Calculated properties

* Pmn21-HfO2 (polar orthorhombic) as a freestanding (110) slab 3 cation layers thick, indexed on a 3.4 × 5.1 × 3.8 Å cell, bare: one-shot HSE06 on r²SCAN+rVV10 orbitals and geometries (remark: this method missed its lab check; the k-mesh can miss a band edge) bulk-referenced ionization potential (average of the two surfaces) 7.90 eV
* a free-standing (010) film of 3 cation layers cut from polar orthorhombic (Pca21) ZrO2, polar axis c, bare: HSE06 on r²SCAN+rVV10 geometries (remark: not checked against measurements; it may have no barrier to the lower form; only metastable; the k-mesh can miss a band edge) ionization energy of the surface with the higher vacuum level 8.09 eV, ionisation energy on the lower-vacuum-level side 7.74 eV, electron affinity χ on the side with the higher vacuum level 3.29 eV, depth of the conduction band minimum below the lower of the two surface vacuum levels 2.93 eV, calculated energy gap (counting any surface states) 4.8 eV
* unsupported 3-cation-layer Hf0.5Zr0.5O2 (100) slab cleaved from the tetragonal P42/nmc phase, indexed on a 3.6 × 3.6 × 5.2 Å cell, Hf and Zr in alternate planes, bare: HSE06 on r²SCAN+rVV10 geometries (remark: not checked against measurements; the film left that phase as it relaxed, and what it became depends on the search; the k-mesh can miss a band edge) ionization energy of the surface with the higher vacuum level 7.76 eV, ionisation energy on the lower-vacuum-level side 7.65 eV, electron affinity χ on the side with the higher vacuum level 2.64 eV, depth of the conduction band minimum below the lower of the two surface vacuum levels 2.54 eV, calculated energy gap (counting any surface states) 5.1 eV